DFT results

Q: What does HSE06-D3(BJ)//r2SCAN+rVV10 give for H2 adsorbed on amorphous HfO2 with 6.7 OH per nm², carrying the product of O-H* + Ru(EtCp)(dmpd) → O-Ru(EtCp)* + Hdmpd (1.19 nm² cell) (remark: not checked against measurements; one patch of a glass that a learned potential made; the reference surface relaxed to a lower form)?
A: The molecular ΔE_ads (negative for binding) is -0.23 eV.